Al2O3 in P1 by r2SCAN -> r2SCAN band gap without spin-orbit coupling 5.01 eV [measured: Al2O3 (phase not stated): band gap = 8.8 eV (approximate)]